DFT results

formula	functional	remark	result
a-Sc0.6B0.4O1.5/4H-SiC	dielectric-dependent PBE0	a learned potential made the glass	calculated band gap of the dielectric 6.997 eV
ZrSeS/MoTeSe van der Waals heterostructure	HSE06 with r2SCAN's spin-orbit shift	-	calculated energy gap of MoTeSe 1.592 eV; calculated energy gap of ZrSeS 1.376 eV